Crystal	Symmetry	System	Theory	Remark	Specific surface energy [J m⁻²]	measured
Rh2O3(II)-type Fe2O3	Pbcn	(001) surface	r²SCAN	-	1.38	Fe2O3 (haematite, R-3c): mean surface energy 1.357 J/m² (surface free energy in vacuo)
Mn7Ir intermetallic	Fm-3m	(110) face	r²SCAN	-	1.94	-
1T-MoS2	-	(01-12) face	r²SCAN+rVV10	perhaps lowered by a distortion	0.27	-
tantalum vanadium sulfide TaVS6	Pm	(102) face	r²SCAN	-	0.09	-